{"compound": "tetragonal strontium lanthanum nitride SrLaN3", "space_group": "P4/mmm", "method": "r2SCAN meta-GGA", "energy of formation [eV per atom]": -0.89}